r²SCAN+D3(BJ) predicts that ZrIBr<sub>2</sub> [Cmcm] has a lattice constant a of 11.82 Å, a lattice constant b of 7.248 Å and a lattice constant c of 6.313 Å.
SCAN+rVV10 gives the (001) Ta<sub>2</sub>MoO<sub>6</sub> surface [P4<sub>2</sub>/mnm] (8.5 Å thick) (remark: doubtful: it includes the strain energy of another functional's geometry) a surface energy of 2.49 J/m2.
PET-MAD-S 1.6 (machine-learned potential) predicts that an Al<sub>In</sub> center (11-fold site) in ZrPtIn<sub>5</sub> [P4/mmm] (1 of 20 replaced) has a substitution energy of -0.20 eV.
PET-OMat-S (machine-learned potential) predicts that GeSi<sub>3</sub>C<sub>3</sub>Sn [Amm2] has a formation energy of 0.25 eV/atom.
PBEsol gives the (100) Au<sub>8</sub>In surface [C2/m] (12.9 Å thick) a theoretical band gap of 0.00 eV.
r²SCAN+rVV10 gives NiAgAl3 [P3m1] a density of states within about 0.4 eV of the Fermi level of 0.207 states/eV per atom.
HSE12 predicts that Pd<sub>3</sub>In [P6<sub>3</sub>/mmc] has a theoretical band gap of 0.00 eV.
r²SCAN+D3(BJ) gives the (010) Ta<sub>3</sub>W<sub>2</sub>C<sub>5</sub> surface [Immm] (6.6 Å thick) a density of states within about 0.2 eV of the Fermi level of 0.520 states/eV per atom.
PBEsol predicts that a Ge<sub>In</sub> center (site 1 of 4) in In<sub>2</sub>AlAs<sub>3</sub> [P1] (1 of 12 replaced) has a substitution energy of 0.97 eV.
HSE12s gives the (100) W<sub>3</sub>Mo surface [I4/mmm] (6.7 Å thick) (remark: doubtful: it includes the strain energy of another functional's geometry) a surface energy of 3.83 J/m2.
r2SCAN predicts that a free-standing 2D crystal of Zr<sub>2</sub>Se<sub>3</sub>Te [C2/m] (thickness of 2 layers) has an electron affinity of 5.09 eV.
BEEF-vdW predicts that a neutral He<sub>i</sub> center in Pt<sub>2</sub>CuAl [P4/mmm] (cell size N<sub>atoms</sub> = 32) has a density of states within about 0.4 eV of the Fermi level of 0.223 states/eV per atom.